Calculated properties

formula	system	theory	result
gaseous SOBr2⁻	doublet, anion of: thionyl bromide	ωB97X-D3(BJ)	Hirshfeld charge q(S) 0.26 e; Hirshfeld charge q(O) -0.27 e; Hirshfeld partial charge on each bromine atom -0.49 e; unpaired spin population on sulfur from Hirshfeld analysis 0.59; unpaired spin population on oxygen from Hirshfeld analysis 0.36; per-atom Br Hirshfeld spin population 0.02
gaseous SCl2⁻	doublet, anion of: sulfur dichloride	ωB97X-D3(BJ)	Hirshfeld charge q(S) -0.19 e; minimum Hirshfeld charge on a single Cl atom -0.41 e; Hirshfeld charge of the most positive chlorine atom -0.40 e; unpaired spin population on sulfur from Hirshfeld analysis 0.68; per-atom Cl Hirshfeld spin population 0.16
gaseous SF3Br⁺	doublet, cation of: bromotrifluorosulfur	ωB97X-D3(BJ)	Hirshfeld charge q(S) 0.71 e; minimum Hirshfeld charge on a single F atom 0.03 e; Hirshfeld charge of the most positive fluorine atom 0.04 e; Hirshfeld charge q(Br) 0.17 e; unpaired spin population on sulfur from Hirshfeld analysis 0.00; per-atom F Hirshfeld spin population 0.00
gaseous SF⁺	triplet, cation of: sulfur monofluoride	ωB97X-D3(BJ)	Hirshfeld charge q(S) 0.88 e; Hirshfeld charge q(F) 0.12 e; unpaired spin population on sulfur from Hirshfeld analysis 1.72; unpaired spin population on fluorine from Hirshfeld analysis 0.28